First-principles data

rev-vdW-DF2 predicts that the Hf_Ir defect 0.8 Å beneath the Si-terminated (011) surface of IrSi (indices refer to a cell with b < a < c) has a Hf height above the topmost atoms of the clean surface of -0.56 Å, a displacement Δr of Hf from its nominal lattice site of 0.39 Å, a d_min(Hf–Si) of 2.65 Å, a d_min(Hf–Ir) of 2.74 Å, a QTAIM charge of Hf of 1.51 e and a Δr_max (host atoms) of 0.49 Å. rev-vdW-DF2 predicts that Hf in place of one Rh atom 0.8 Å below the Si-terminated MnP-type RhSi(011) surface (axes b < a < c) (remark: metastable, as a structure with a displaced host atom lies lower) has a Hf height above the topmost atoms of the clean surface of -0.40 Å, a displacement Δr of Hf from its nominal lattice site of 0.42 Å, a d_min(Hf–Si) of 2.60 Å, a d_min(Hf–Rh) of 2.74 Å, a QTAIM charge of Hf of 1.44 e and a Δr_max (host atoms) of 0.47 Å. rev-vdW-DF2 predicts that Rh(111) with one top-layer Rh atom replaced by Hf has a Hf height above the topmost atoms of the clean surface of 0.17 Å, a displacement Δr of Hf from its nominal lattice site of 0.17 Å, a d_min(Hf–Rh) of 2.71 Å, a QTAIM charge of Hf of 1.52 e and a Δr_max (host atoms) of 0.03 Å. rev-vdW-DF2 gives substitutional Hf at a site 1.5 Å below the W(100) surface a Hf height above the topmost atoms of the clean surface of -1.33 Å, a displacement Δr of Hf from its nominal lattice site of 0.15 Å, a d_min(Hf–W) of 2.75 Å, a QTAIM charge of Hf of 1.09 e and a Δr_max (host atoms) of 0.47 Å.